* rock-salt BaO (Fm-3m), +3% shear strain between [001] and [110]: PET-OMat-S (machine-learned potential) E_strained − E_unstrained 2.257 meV atom⁻¹, shear stress τ 1.083 GPa
* Al3B3As4Sb2 (P3m1), -1.5% biaxial strain in the (0001) plane: r2SCAN E_strained − E_unstrained 5.266 meV atom⁻¹, half-trace of the in-plane stress tensor (compression negative) -2.876 GPa
* wolframite-type indium vanadate (No. 13), ε_biax = -1.5% in the (001) plane: r2SCAN E_strained − E_unstrained 4.568 meV atom⁻¹, half-trace of the in-plane stress tensor (compression negative) -4.530 GPa
* K₂LiScI₂Br₄ (No. 87), ε_biax = -1.5% in the (110) plane: PBEsol E_strained − E_unstrained 1.644 meV atom⁻¹, half-trace of the in-plane stress tensor (compression negative) -0.585 GPa
* beta-V2O5 (P21/m), -2.4% biaxial strain in the (001) plane: LDA E_strained − E_unstrained 12.23 meV atom⁻¹, half-trace of the in-plane stress tensor (compression negative) -7.521 GPa
* Cu₂ZnCdV₂O₈ (No. 12), +4.5% biaxial strain in (001), no Poisson relaxation: PBEsol E_strained − E_unstrained 33.38 meV atom⁻¹
* AcHgO₆I (No. 149), ε_biax = -1.5% in the (0001) plane: SCAN+rVV10 E_strained − E_unstrained 4.772 meV atom⁻¹, half-trace of the in-plane stress tensor (compression negative) -3.221 GPa
* InAl₂P₂As (No. 119), under uniaxial strain of -2.4% in the [110] direction: GFN1-xTB (tight binding) E_strained − E_unstrained 2.251 meV atom⁻¹, uniaxial tensile stress (negative in compression) -1.280 GPa